First-principles data

| formula | system | functional | remark | apparent activation energy relative to the separated reactants [eV] | activation barrier relative to the adsorbed state [eV] | ΔETS, inhibited minus uninhibited surface, each at its best site [eV] | ΔE_rxn (separated reactants → adsorbed products) [eV] |
|---|---|---|---|---|---|---|---|
| amorphous SiO2 with 4.1 OH/nm² | reaction O-H* + Mo(cht)(CO)3 → O-Mo(CO)3(cht·H)* (Mo(cht)(CO)3 = tricarbonyl(cycloheptatriene)molybdenum) at a full inhibitor layer of butylphosphonic acid (bound by BuPO3H2 + OH* → PC4H10O3* + H2O; 3.4 per nm²), less one molecule per cell,, slab cell with a surface area of 1.45 nm² | optB88-vdW//r2SCAN+rVV10 | not checked against measurements; one patch of a glass that a learned potential made; the slab has a lower form | 0.24 | 1.27 | 0.50 | 0.14 |